Calculated properties

PBEsol on HSE06 geometries run on Si, Se–vacancy pair, charge +1, spin 1/2, about Cs symmetry, nucleus: Si with 4 Si at 2.36 Å, 3.81 Å from the atom with the most spin (remark: the isotropic part lacks core polarization) finished: ²⁹Si isotropic hyperfine coupling constant = -18.0 MHz, ²⁹Si dipolar hyperfine coupling T (A∥ = a_iso + 2T) = -4.19 MHz
r2SCAN on HSE06 geometries run on 3C-SiC, carbon–silicon divacancy, 3C polytype, charge +1, spin 3/2, about C3v symmetry, nucleus: Si with 4 C at 1.88 to 1.89 Å, 4.61 Å from the atom with the most spin, mean of 6 alike (remark: a state with opposed spins is lower; not HSE06's ground state; the isotropic part lacks core polarization) finished: ²⁹Si isotropic hyperfine coupling constant = -2.41 MHz, ²⁹Si dipolar hyperfine coupling T (A∥ = a_iso + 2T) = -0.48 MHz